First-principles data

When Ti2Ta2Cu3 (P6/mmm) is calculated with DFT (PBE), the calculated band gap is 0.0 eV. When Ga3IrS2Se (Cm) is calculated with r2SCAN, of the electrons alone, at long wavelengths, the optical birefringence is 0.163 and the refractive index n is 3.220. When Rh2GeAs (Pmn21) is calculated with DFT (r2SCAN), the cell volume per atom is 15 Å³ per atom. When Au2BrF (Cmm2) is calculated with r2SCAN+rVV10 (remark: without LO-TO splitting), the top zone-centre optical mode is 398 1/cm.